First-principles data

PBEsol run on trigonal Sc2BN3 in P-3m1 (remark: without LO-TO splitting) finished: highest-frequency Γ mode without LO–TO splitting = 744 1/cm
PBE+D3(BJ) run on alpha-SnO in P4/nmm, +0.5% biaxial strain in the (001) plane (remark: without LO-TO splitting) finished: highest-frequency Γ mode without LO–TO splitting = 442 1/cm
PBEsol run on orthorhombic Ta2Mo in Fmmm (remark: without LO-TO splitting) finished: highest-frequency Γ mode without LO–TO splitting = 202 1/cm
MACE-MPA-0+D3(BJ) (machine-learned potential) run on monoclinic Ga3TeSe2 in Cm (remark: without LO-TO splitting) finished: highest-frequency Γ mode without LO–TO splitting = 277 1/cm